First-principles data

* an O vacancy in amorphous InGaZnO4 (cooled at 270 K/ps), 168-atom sample no. 3: HSE06 (relaxed in HSE06) (remark: a learned potential made the glass; not checked against measurements; corrected for the glass's own relaxation) migration energy for long-range transport measured from the global-minimum site, charge state +2 1.33 eV